Simulation summary

compound & symmetry & theory & remark & calculated energy band gap [eV] & experiment \\
\hline
CaF$_2$P$_5$Si$_5$ & R3m, no. 160 & r2SCAN+rVV10 & - & 0.56 & - \\
Ge$_2$Ir$_2$Lu & P4/nmm, no. 129 & GGA-PBE & - & 0.00 & - \\
half-Heusler BiHoPd & - & GGA-PBE & 4f levels left out & 0.00 & - \\
B$_2$O$_6$SrTi & R-3, no. 148 & r2SCANh & - & 4.48 & - \\
Cd$_2$CsLaS$_4$ & R-3m, no. 166 & HSE & - & 2.85 & - \\
Ba2OTe & P4/nmm & an optimally tuned hybrid with spin-orbit coupling & - & 3.18 & optical gap = 3.0 eV (approximate value) \\
Cd$_3$CsS$_5$Sc & R3m, no. 160 & HSE & - & 2.68 & - \\
CaCu$_2$Te$_2$ & P-3m1, no. 164 & HSE & - & 1.87 & - \\